First-principles data

## HF$_2$⁻ attack on the phosphosilicate glass (PSG) model cluster PO(OH)$_2$-OSi(OH)$_3$ in water with rupture of the P–O bond, 3 added explicit waters, c(etchant) = 1 mol/L, along the associative path
LC-ωPBE-D3(BJ)/SMD//B3LYP-D4 results
remark: this method missed its lab check; the change with temperature is unreliable
log10 of the pseudo-first-order Eyring rate constant per bond in s⁻¹ at 80 °C and 1 mol/L etchant: -3.4

## gas-phase reaction GeF4(SMe2) → GeF4 + Me2S
PBE0-D3(BJ) results
remark: not checked against measurements
bond dissociation energy at 298 K (as an enthalpy): 46.8 kJ/mol
molar reaction entropy Δ_rS_m at 298 K and 1 bar: 146 J/(mol K)

## monoclinic hafnium(IV) oxide (space group P2$_1$/c), H$_{i}$–La$_{Hf}$ pair, spin-polarized, total moment 1 μB at charge state -1 and 0 μB at charge state -2, not the lowest-energy structure but a metastable one at charge state -1
DD-r²SCAN results
remark: one charge is never the lowest (negative U); the host also self-traps holes; from an extrapolated curve; such barriers missed their lab check, and real ones can be far lower
classical hole-capture energy barrier from the crossing of the configuration-coordinate curves, initial charge -2: 0.66 eV

## TaB$_2$ (tantalum diboride) (space group P6/mmm), vacancy-mediated Al diffusion, on the Ta sublattice, in a pair with one Ta vacancy
optB86b-vdW on r²SCAN geometries results
remark: the same calculation in r2SCAN missed its lab check
Q at fixed vacancy concentration: 5.02 eV

## clean In$_2$O$_3$(111) surface of the bixbyite phase, reaction In* + 3 HCl(g) + CO(g) → In vacancy holding 3 H + InCl3(CO)(g) at a top In atom (originally bonded to 5 O), 1.78 nm^2 surface supercell
RPBE//r²SCAN+rVV10 results
remark: not checked against measurements; the last uptake includes an O atom's return to its site
total reaction energy per atom removed: -1.70 eV

## polar orthorhombic (Pca21) Hf$_{0.5}$Zr$_{0.5}$O$_2$ with Al on 6.25% of the cation sites and compensating vacancies on 1.56% of the O sites, (001) film with ε$_{xx}$ = ε$_{yy}$ = +1% in the film plane, one quasirandom Hf$_{15}$Zr$_{15}$Al$_2$O$_{63}$ supercell, monodomain, index 1 for the long axis, index 3 for the polarization direction relative to fluorite
r²SCAN+rVV10 results
remark: not checked against measurements
piezoelectric strain coefficient d$_{33}$,f of a clamped thin film, normal to the film plane: -3.92 pm/V

## the fcc Cu(111) / 7.5 C atoms per nm² / fcc Cu(111) junction, listed from the bottom up, close-packed rows parallel, the two leads twinned
r²SCAN results
remark: this method missed its lab check; an idealized interface; a lower structure may exist
work of separation at the weakest cut: 2.40 J/m^2

## hydrolytic cleavage in water of the silicon–fluorine bond on a halogen-etched silicon surface modeled as a Si(SiH$_3$)$_3$–F cluster, extra explicit H2O: 3, medium: pure water, mechanism: associative
PBE0-D3(BJ)/SMD//B3LYP-D4 results
remark: this method missed its lab check
free energy of the pre-reaction complex with respect to the isolated reactants at 25 °C: 19.6 kJ/mol
Gibbs free energy of the intermediate (adduct) relative to the separated reactants at 25 °C: 70.4 kJ/mol
free energy of the second transition state (Si–F bond breaking and 2 hydrogen transfers) with respect to the isolated reactants at 25 °C: 73.5 kJ/mol
Gibbs free energy of the product complex relative to the separated reactants at 25 °C: 18.5 kJ/mol

## RhSi (rhodium monosilicide) (space group Pnma), Ni$_{Si}$
RPBE + defect scattering theory results
remark: not checked against measurements; only the initial slope, as a whole at.% may add far less; it's magnetic in only some functionals
average residual resistivity per at.% over crystal directions, dilute limit: 206 μΩ cm per at.%

## an isolated pair of neutral Ba and Hg atoms, lowest electronic state found, relative to the separate atoms
scalar-relativistic CCSD(T) results
remark: not checked against measurements
interaction energy at a separation of 1.8 Å: 17.23 eV
interaction energy at a separation of 2 Å: 9.289 eV
interaction energy at a separation of 2.2 Å: 5.296 eV
interaction energy at a separation of 2.4 Å: 3.039 eV
interaction energy at a separation of 2.6 Å: 1.828 eV
interaction energy at a separation of 2.8 Å: 1.077 eV

## gas-phase negative ion formation via e⁻ + MoF$_5$(OH) → MoF$_4$(OH) + F⁻
B2GP-PLYP-D3(BJ)//ωB97X-D3(BJ) results
remark: not checked against measurements
E$_{th}$ (thermochemical, 0 K): 0.20 eV

## amorphous InGaZnO4, O atom (neighbours Zn at 1.96 Å (which has 4 O), In at 2.15 Å (5 O), In at 2.16 Å (5 O), Zn at 2.36 Å (6 O); H at 2.26 Å; 2.26 Å from the defect) at interstitial H (charge 0; as H on metal; nearest metals Zn at 1.7 Å, Zn at 1.8 Å, In at 2.4 Å, Zn at 2.5 Å and In at 3.2 Å)
r²SCAN results
remark: a learned potential made the glass; this form is never the stable one in HSE06
N$_s$↑ − N$_s$↓ in the atom's PAW sphere: 0.005 electrons
p-orbital spin population in the atom's PAW sphere: 0.159 electrons

## technetium–gold neutral-atom pair in isolation, lowest electronic state found, interaction energy divided by the bare nuclear Coulomb repulsion
scalar-relativistic r²SCAN results
remark: not checked against measurements
screening function χ at an internuclear separation of 0.9 Å: 0.00782
screening function χ at an internuclear separation of 1 Å: 0.00530

## interstitial N at the coincidence interface of B20 CoSi(001) with TiN(001), interfacial solute density of one atom per 0.77 nm², 4:9 surface cells in coincidence at 0°, TiN side strained by -2.4% and -2.4%
r²SCAN results
remark: this method missed its lab check; an idealized interface, with no sites tried inside the TiN; the host has moments that may be an artifact; the interface was relaxed in a higher electronic state
Rice-Wang strengthening energy per solute atom (positive = strengthening, negative = embrittling), solute remaining on the TiN surface: 1.55 eV
change in ideal work of separation per unit area on solute segregation, solute remaining on the TiN surface: 0.32 J/m^2

## gas-phase ion-pair formation e⁻ + Li(dmae) → Li⁺ + dmae⁻ + e⁻, dmae: 2-dimethylaminoethoxo
CCSD(T)//ωB97X-D3(BJ) results
remark: not checked against measurements
E$_{th}$ (thermochemical, 0 K): 7.93 eV

## amorphous SiOₓ with x = 1.5 (modelled as Si44O66), reaction Si-Si + H2O → Si-OH + H-Si of one molecule with one Si-Si bond, mean over 2 typical bonds
rev-vdW-DF2 on r²SCAN+rVV10 geometries results
remark: the same calculation in r2SCAN+rVV10 missed its lab check on reaction energies; the glass is a bond-switching model; many such bonds gave no path
energy of reaction from the separated gas molecule and glass, negative when energetically favored: -0.30 eV

## Ge wet-etch step modeled by Ge-Ge cleavage of the GeF$_3$-GeH$_3$ cluster with HF in water, 3 added explicit waters, c(etchant) = 1 mol/L, along the associative path
ωB97M-V/SMD//B3LYP-D4 results
remark: this method missed its lab check; ωB97M-V's barriers for Ge and SiGe are far above those from measured etch rates
ΔG‡ at 25 °C (maximum rise in G from the reactants or any prior minimum): 185.6 kJ/mol
log10 of the pseudo-first-order Eyring rate constant per bond in s⁻¹ at 25 °C and 1 mol/L etchant: -19.7
per-bond log_10(k$_{TST}$/L mol⁻¹ s⁻¹) at 25 °C in the dilute limit: -19.7

## amorphous GaZnO_x (Ga/Zn = 1/1), O atom (bonded to 3 Ga; 2.76 Å from the defect) at an O vacancy holding one H (charge +1; as H on metal; the missing O was bonded to 2 Ga and 1 Zn; nearest metals Zn at 1.9 Å, Ga at 2.1 Å, Ga at 2.2 Å, Ga at 3.2 Å and Zn at 3.2 Å)
r²SCAN results
remark: not checked against measurements; a learned potential made the glass; without the cell's charged background, about 0.2 eV higher per unit of positive charge; with the core hole its sign may differ
O 1s XPS binding energy shift (initial-state approximation) referenced to the mean of all O sites in the defect-free film: 0.94 eV
change in the atom's initial-state O 1s binding energy on introducing the defect: 0.07 eV

## the aqueous cleavage of the Si-F bond of Si(OH)3-F by water (helped by HF), 3 further explicit waters, etchant at 1 mol/L, associative path
ωB97M-V/C-PCM//B3LYP-D4 results
remark: this method missed its lab check; the change with temperature is unreliable
log10 of the pseudo-first-order Eyring rate constant per bond in s⁻¹ at 80 °C and 1 mol/L etchant: -1.5

## Ru(0001), with a quarter layer of O in hcp hollows (2×2), Cl atom (in ClHSi; bonded to Si, and to Ru of the surface) of reacted SiH3Cl (split into ClHSi (on O and Ru) and 2 × H (on Ru)), coverage 0.99 per nm²
PBEsol ΔSCF on r²SCAN+rVV10 geometries results
remark: not checked against measurements; other products may be lower
Cl 2p3/2 binding energy shift relative to Cl bonded to Si in gas-phase SiH$_3$Cl (work function of the adsorbate-free surface added): -1.99 eV

## nonpolar orthorhombic Pbcn polymorph of Hf$_{0.5}$Zr$_{0.5}$O$_2$ at an Ce cation fraction of 6.25%, epitaxially strained to the (001) plane of the polar phase at -1% biaxial strain, in its own lowest-energy orientation, single Hf$_{15}$Zr$_{15}$Ce$_2$O$_{64}$ SQS
HSE06 on r²SCAN+rVV10 geometries results
remark: not checked against measurements
highest occupied state relative to that of the polar Pca2_1 film (anion alignment): -0.31 eV
lowest unoccupied level relative to that of the polar Pca21 film, aligned at the anions: -0.22 eV

## the reaction SiIN(CH3)2* → N(CH3)2* + SiI* on Si-terminated tetragonal MoSi2(112)
r²SCAN+rVV10//rev-vdW-DF2 results
remark: not checked against measurements; the surface itself rearranges
Δ$_r$E for separately adsorbed species: 0.02 eV

## gaseous GaF(OH)2, name: fluorodihydroxogallium
ωB97M-V//ωB97X-D3(BJ) results
ΔE$_{relax}$ (cation, neutral geometry → cation geometry): -0.75 eV
energy of the optimised anion relative to the vertically formed anion: -0.88 eV

## HCl + Si(OH)$_3$(NH$_2$) → NH$_3$ + SiCl(OH)$_3$ (in water), undissociated solutes at 1 mol L⁻¹ in pure water, no explicit solvent molecules
LC-ωPBE-D3(BJ)/SMD//B3LYP-D4 results
remark: checked against only a few measurements
free energy of reaction ΔG$_r$ (T = 25 °C): -33.1 kJ/mol